According to r²SCAN on HSE06 geometries, titanium substituting for aluminum next to zirconium substituting for aluminum in wurtzite AlN (charge +1, spin 1/2, about Cs symmetry, nucleus: Al with 4 N at 1.88 to 1.93 Å, 3.0 Å from the atom with the most spin) (remark: the isotropic part lacks core polarization) has an isotropic ²⁷Al hyperfine coupling a of 24.0 MHz and an axial ²⁷Al hyperfine coupling b (A∥ = a + 2b) of 1.08 MHz. According to r²SCAN on HSE06 geometries, carbon substituting for oxygen next to carbon substituting for oxygen in α-Al₂O₃ (R3̄c) (charge -1, spin 1/2, about C1 symmetry, nucleus: Al with 5 O at 1.81 to 2.12 Å and 1 C at 1.99 Å, 1.99 Å from the atom with the most spin) (remark: the isotropic part lacks core polarization) has an isotropic ²⁷Al hyperfine coupling a of 13.9 MHz and an axial ²⁷Al hyperfine coupling b (A∥ = a + 2b) of 3.09 MHz.